DFT results

| compound | system | method | remark | result |
|---|---|---|---|---|
| amorphous gallium zinc oxide with an atomic Ga:Zn ratio of 1:1 | Zn atom (with a share of the trapped electrons; neighbours O at 2.00, 2.08 and 2.24 Å; nearest metal Zn at 2.42 Å; 2.84 Å from the defect) at an O vacancy holding one H (charge -1; as H on metal; the missing O was bonded to 1 Ga and 2 Zn; nearest metals Ga at 1.7 Å, Zn at 2.0 Å, Zn at 2.3 Å, Zn at 2.8 Å and Ga at 3.6 Å) | LAK on r2SCAN geometries | such values missed their lab check; a learned potential made the glass; it may ionize in a larger cell; metals trap two of the electrons | ⁶⁷Zn NQCC (C_Q) -14.4 MHz; quadrupole asymmetry parameter η 0.32 |
| amorphous indium zinc oxide with an atomic In:Zn ratio of 1:3 | Zn atom (bonded to 3 O; to 4 O without the defect; 3.16 Å from the defect) at an O vacancy holding two H (charge 0; as two H on metals; the missing O was bonded to 4 Zn; nearest metals Zn at 1.7 Å, Zn at 2.0 Å, Zn at 2.5 Å, Zn at 3.1 Å and Zn at 3.4 Å) | r²SCAN | such values missed their lab check; a learned potential made the glass; includes a lasting rearrangement of the glass | ⁶⁷Zn NQCC (C_Q) 52.7 MHz; quadrupole asymmetry parameter η 0.22 |
| amorphous gallium zinc oxide with an atomic Ga:Zn ratio of 1:5 | Zn atom (bonded to 5 O; 3.58 Å from the defect) at an O vacancy (charge 0; the missing O was bonded to 4 Zn; nearest metals Zn at 1.6 Å, Zn at 1.7 Å, Zn at 1.9 Å, Zn at 2.4 Å and Zn at 3.1 Å) | LAK on r2SCAN geometries | such values missed their lab check; a learned potential made the glass | ⁶⁷Zn NQCC (C_Q) 14.2 MHz |
| amorphous Ga-Zn oxide (Ga:Zn = 1:2) | Zn atom (bonded to 4 O; 2.44 Å from the defect) at interstitial H (charge -1; as a hydroxyl; nearest metals Zn at 2.4 Å, Ga at 2.6 Å, Zn at 2.6 Å, Ga at 2.6 Å and Zn at 3.0 Å) | LAK on r2SCAN geometries | such values missed their lab check; a learned potential made the glass; metals trap two of the electrons, and in HSE06 such forms are almost never as stable as charge +1 | ⁶⁷Zn NQCC (C_Q) 23.9 MHz |
| amorphous InGaZnO_x (In/Ga/Zn molar ratio 5/1/6) | Zn atom (bonded to 4 O at 1.88 to 2.08 Å), defect-free, melt-quenched sample 5 | r²SCAN | such values missed their lab check; a learned potential made the glass | ⁶⁷Zn NQCC (C_Q) -21.6 MHz; quadrupole asymmetry parameter η 0.77 |
| amorphous InGaZnO_x (In/Ga/Zn molar ratio 1/3/6) | Zn atom (bonded to 3 O and 1 H; to 3 O without the defect; 1.70 Å from the defect) at interstitial H (charge -1; as H on metal; nearest metals Zn at 1.6 Å, Zn at 1.7 Å, Zn at 2.9 Å, Zn at 3.1 Å and Zn at 3.2 Å) | HSE06 on r2SCAN geometries | such values missed their lab check; a learned potential made the glass; usually not the lowest form at this charge; includes a lasting rearrangement of the glass | ⁶⁷Zn NQCC (C_Q) -20.6 MHz |
| amorphous indium zinc oxide with an atomic In:Zn ratio of 1:5 | Zn atom (bonded to 4 O at 1.93 to 1.99 Å) (the higher in coupling of 2 such), defect-free, melt-quenched sample 4 | r²SCAN | such values missed their lab check; a learned potential made the glass | ⁶⁷Zn NQCC (C_Q) 12.1 MHz; quadrupole asymmetry parameter η 0.49 |
| amorphous InGaZnO_x (In/Ga/Zn molar ratio 2/1/3) | Zn atom (bonded to 4 O; 3.65 Å from the defect) at interstitial H (charge -1; as H on metal; nearest metals Zn at 1.7 Å, Ga at 1.8 Å, In at 2.6 Å, Ga at 3.0 Å and Zn at 3.0 Å) | r²SCAN | such values missed their lab check; a learned potential made the glass; usually not the lowest form at this charge | ⁶⁷Zn NQCC (C_Q) 12.3 MHz; quadrupole asymmetry parameter η 0.81 |
| amorphous indium zinc oxide with an atomic In:Zn ratio of 1:2 | Zn atom (bonded to 4 O; to 5 O without the defect; 2.44 Å from the defect) at an O vacancy holding two H (charge +2; as one H on metal and a hydroxyl; the missing O was bonded to 2 In and 2 Zn; nearest metals In at 2.1 Å, Zn at 2.1 Å, Zn at 2.4 Å, In at 2.8 Å and Zn at 3.0 Å) | LAK on r2SCAN geometries | such values missed their lab check; a learned potential made the glass | ⁶⁷Zn NQCC (C_Q) 32.8 MHz |
| amorphous In-Zn oxide (In:Zn = 1:1) | Zn atom (bonded to 4 O; 3.06 Å from the defect) at interstitial H (charge -1; as a hydroxyl; nearest metals Zn at 2.4 Å, Zn at 2.5 Å, Zn at 2.8 Å, Zn at 2.8 Å and Zn at 2.8 Å) | HSE06 on r2SCAN geometries | such values missed their lab check; a learned potential made the glass; it may ionize in a larger cell; metals trap two of the electrons, and in HSE06 such forms are almost never as stable as charge +1 | ⁶⁷Zn NQCC (C_Q) -16.7 MHz |
| InGaZnO4 (amorphous, quench rate = 3 K/ps) | Zn atom (bonded to 5 O; 3.84 Å from the defect) at an O vacancy holding one H (charge -1; as H on metal; the missing O was bonded to 1 In, 1 Ga and 1 Zn; nearest metals Ga at 1.6 Å, In at 1.9 Å, Zn at 1.9 Å, Ga at 3.2 Å and In at 3.5 Å) | r²SCAN | such values missed their lab check; a learned potential made the glass; metals trap two of the electrons, and in HSE06 such forms are almost never as stable as charge +1; includes a lasting rearrangement of the glass | ⁶⁷Zn NQCC (C_Q) -35.6 MHz; quadrupole asymmetry parameter η 0.76 |
| amorphous In-Zn oxide (In:Zn = 2:1) | Zn atom (bonded to 4 O; 2.77 Å from the defect) at interstitial H (charge -1; as a hydroxyl; nearest metals Zn at 2.4 Å, In at 2.6 Å, In at 2.7 Å, Zn at 2.8 Å and In at 2.9 Å) | LAK on r2SCAN geometries | such values missed their lab check; a learned potential made the glass; it may ionize in a larger cell; metals trap two of the electrons, and in HSE06 such forms are almost never as stable as charge +1; includes a lasting rearrangement of the glass | ⁶⁷Zn NQCC (C_Q) 23.1 MHz |
| amorphous InGaZnO_x (In/Ga/Zn molar ratio 1/1/2) | Zn atom (bonded to 4 O; 3.32 Å from the defect) at an O vacancy with one H 3.7 Å away (charge -1; as H on metal; the missing O was bonded to 2 Ga and 1 Zn; the metals nearest to the vacant site are Zn at 1.4 Å, In at 1.9 Å, Zn at 2.3 Å, Ga at 3.0 Å and Zn at 3.3 Å) | LAK on r2SCAN geometries | such values missed their lab check; a learned potential made the glass; metals trap two of the electrons, and in HSE06 such forms are almost never as stable as charge +1 | ⁶⁷Zn NQCC (C_Q) 26.6 MHz |
| amorphous gallium zinc oxide with an atomic Ga:Zn ratio of 2:1 | Zn atom (bonded to 4 O; 2.39 Å from the defect) at an O vacancy holding one H (charge -1; as H on metal; the missing O was bonded to 2 Ga and 2 Zn; nearest metals Ga at 1.6 Å, Ga at 2.1 Å, Zn at 2.4 Å, Zn at 3.3 Å and Zn at 3.4 Å) | LAK on r2SCAN geometries | such values missed their lab check; a learned potential made the glass; metals trap two of the electrons; includes a lasting rearrangement of the glass | ⁶⁷Zn NQCC (C_Q) -23.5 MHz |
| amorphous InGaZnO_x (In/Ga/Zn molar ratio 1/1/4) | Zn atom (bonded to 4 O; 3.41 Å from the defect) at interstitial H (charge +1; as a hydroxyl; nearest metals Zn at 2.4 Å, In at 2.5 Å, Zn at 2.5 Å, In at 2.6 Å and Zn at 2.7 Å) | HSE06 on r2SCAN geometries | such values missed their lab check; a learned potential made the glass; includes a lasting rearrangement of the glass | ⁶⁷Zn NQCC (C_Q) -9.1 MHz |
| amorphous InGaZnO_x (In/Ga/Zn molar ratio 2/1/2) | Zn atom (bonded to 4 O at 1.96 to 2.06 Å), defect-free, melt-quenched sample 5 | HSE06 on r2SCAN geometries | such values missed their lab check; a learned potential made the glass | ⁶⁷Zn NQCC (C_Q) 38.7 MHz |